compound, case, theory, remark, "core-level Mo 3d5/2 binding energy (from the Fermi level, calibrated to one measured line) [eV]", core-level Mo 3d5/2 binding-energy shift (relative to the substrate's own line) [eV], initial-state part of the Mo 3d5/2 shift (relative to the substrate's own line) [eV], final-state (screening) part of the Mo 3d5/2 shift (relative to the substrate's own line) [eV]
bare (110)-oriented molybdenum surface, "surface Mo atom (bonded to 10 Mo, and to Cl of the adsorbate; level with the adsorbate-free surface's top heavy atom; one of 8 alike) beside the adsorbed product of the step WCl4* → WCl3* + Cl* (earlier: WCl5 dissociates at its bond to Cl), at a coverage of 0.89/nm²", r2SCAN ΔSCF on r2SCAN+rVV10 geometries, "its lab check passed, but had no case like this; the product may have lower forms", 227.72, -0.17, -0.02, -0.15